Simulation summary

Formula; Symmetry; Theory; Result
IrNi3Ca2Ge4; P-4m2; DFT (r2SCAN); "nearest neighbours (Ni–Ge) 2.37 Å; nearest neighbours (Ir–Ge) 2.45 Å; nearest neighbours (Ca–Ni) 3.08 Å"
Na4NpO2(CO3)3; Cc; r²SCAN+U; "nearest neighbours (C–O) 1.25 Å; nearest neighbours (Np–O) 1.80 Å; nearest neighbours (Na–O) 2.31 Å"
NiCoCrO4; P41; r²SCAN+U; "nearest neighbours (Co–O) 1.89 Å; nearest neighbours (Ni–O) 1.95 Å; nearest neighbours (Cr–O) 1.96 Å"
HfZrMnRh; P4mm; DFT (r2SCAN); "mean Bader basin volume (Hf) 13.8 Å³; mean Bader basin volume (Zr) 13.8 Å³; mean Bader basin volume (Mn) 17.2 Å³; mean Bader basin volume (Rh) 21.2 Å³"